First-principles data

With PET-OMAD-S (machine-learned potential), we obtain for the ordered NaTaSe0.5S1.5 (11-20) surface (No. 156) (8.5 Å slab) a surface energy γ of 1.2 J m⁻².
With r²SCAN+D3(BJ), we obtain for the (010) surface of MgHg2Te3 (Cc) (13.7 Å film) a surface energy γ of 0.4 J m⁻².
With DFT-PBEsol, we obtain for the Al3Pt4Sc (11-20) surface (No. 166) (6.4 Å slab) a surface energy γ of 1.6 J m⁻².
With WC, we obtain for the (110) surface of Ni2GaSi (P4/mmm) (7.9 Å film) (remark: doubtful: it includes the strain energy of another functional's geometry) a surface energy γ of 1.1 J m⁻².
Calculations on the GaNi2V (1 1 0) surface (No. 123) (7.4 Å slab) with vdW-DF-cx (remark: doubtful: it includes the strain energy of another functional's geometry) yield a surface energy γ of 2.2 J m⁻².
Calculations on the (001) surface of Sc6AlN7 (C2/m) (13.8 Å film) with DFT-PBEsol yield a surface energy γ of 2.0 J m⁻².
Calculations on the ordered Hf0.5Ti0.5VN2 (11-20) surface (No. 160) (7.5 Å slab) with DFT-HSE06 (remark: doubtful: it includes the strain energy of another functional's geometry) yield a surface energy γ of 2.2 J m⁻².
With r²SCAN+SOC, we obtain for the Cu5AuPt6 (0 1 0) surface (No. 71) (10.9 Å slab) (remark: doubtful: it includes the strain energy of another functional's geometry) a surface energy γ of 2.1 J m⁻².